Calculations on N2OSiTi in Cc, No. 9 with GGA-PBEsol yield an average distance between Ti and its 4 nearest neighbours of 1.884 Å.